Simulation summary

Q: What does r2SCAN+rVV10 give for ThTiCl8 (C2)?
A: The formation energy per atom is -2.16 eV/atom.

Task: estimate the HSE result for BaBeO2 (Fd-3m).
Answer: formation energy per atom -2.43 eV/atom

Task: estimate the r2SCAN+rVV10 result for Co(OH)F (Pmn21).
Answer: formation energy per atom -1.56 eV/atom

Q: What does r²SCAN give for RbPbBi (C2221)?
A: The formation energy per atom is -0.39 eV/atom.

Task: estimate the GGA-PBE result for MnInAs (P4/nmm).
Answer: formation energy per atom -0.05 eV/atom

Task: estimate the r2SCAN+rVV10 result for CsPbCl3 (Fddd).
Answer: formation energy per atom -1.74 eV/atom

Task: estimate the r2SCAN+rVV10 result for K3As7 (P21/m).
Answer: formation energy per atom -0.40 eV/atom

Task: estimate the GGA-PBE result for Na2(OH)I (Pnma).
Answer: formation energy per atom -1.30 eV/atom

Q: What does r2SCAN+U give for SrLaFeSnO6 (Pc)?
A: The formation energy per atom is -2.69 eV/atom.

Task: estimate the r2SCAN+rVV10 result for K3Sc(PO4)2 (P-3).
Answer: formation energy per atom -2.83 eV/atom

Q: What does r2SCAN+U give for LiTiCl4 (I-4m2)?
A: The formation energy per atom is -1.88 eV/atom.

Task: estimate the r²SCAN result for CsMo3Se3 (P63/m).
Answer: formation energy per atom -0.87 eV/atom

Q: What does r2SCAN+D4 give for ScI3 (R-3)?
A: The formation energy per atom is -1.45 eV/atom.
Measurements on it find a formation enthalpy of -1.378 eV/atom (298 K).

Task: estimate the GGA-PBE result for TlFe3Te3 (P63/m).
Answer: formation energy per atom -0.12 eV/atom

Task: estimate the r²SCAN result for Gd2AgGa3 (P3m1).
Answer: formation energy per atom -0.60 eV/atom

Task: estimate the r²SCAN result for TiNi2B2C (I4/mmm).
Answer: formation energy per atom -0.32 eV/atom